Computed values

DFT-r2SCAN gives substitutional Co on Si sites at the CoSi(001)/TiN(111) interface (B20 CoSi, Ti-terminated TiN) (antisite areal density 1/1.15 nm⁻², 6:15 coincidence-site supercell, twisted by 0°, with 1.5% and -2.4% strain on TiN) (remark: not checked against measurements; an idealized interface, with no sites tried inside the TiN; the host has moments that may be an artifact; the interface was relaxed in a higher electronic state; the conductor would break within itself first) a ΔE_seg^s, bulk CoSi substitutional site → CoSi fracture surface, antisite atom (negative if segregation is favored) of -0.40 eV.